DFT results

## MnGe (No. 198)
GGA-PBE results
remark: doubtful
density of states within about 0.2 eV of the Fermi energy: 0.459 states/eV per atom
spin polarization P close to the Fermi level: -26.59 %

## Ga2NP (P3m1), -3% biaxial strain in the (0001) plane
PET-OMat-S (machine-learned potential) results
total energy per atom referenced to zero strain: 19.36 meV atom⁻¹
average in-plane stress (tensile positive): -6.486 GPa

## GaSbSe2Te, atomically thin sheet, under an in-plane biaxial strain of +1.5%
GGA-PBE results
mean nearest-neighbor separation: 2.774 Å
thickness t measured between outermost atomic centres: 6.689 Å
minimum first-shell coordination distance d_min of Sb: 2.803 Å
longest Sb bond length in the first coordination shell: 3.138 Å

## ordered Sn0.5Ge0.5 (No. 119)
GGA-PBEsol results
volume per atom: 22.6 A^3/atom